DFT (PBEsol) run on Mn1 Ni1 Ti1 V1 (space group P4mm, tetragonal) finished: enthalpy of formation = -0.28 eV per atom
DFT (r2SCAN) run on Hg1 Li4 Rh2 Si1 (space group R3m, rhombohedral) (remark: doubtful: it includes the strain energy of another functional's geometry) finished: enthalpy of formation = -0.42 eV per atom
PET-OMat-S (machine-learned potential) run on Mg1 Ni2 Sn1 (space group Fm-3m, cubic) finished: enthalpy of formation = -0.27 eV per atom
PET-OMAD-S+D3(BJ) (machine-learned potential) run on Al1 As1 In1 Sb1 (space group Ima2, orthorhombic), Cm order finished: enthalpy of formation = -0.09 eV per atom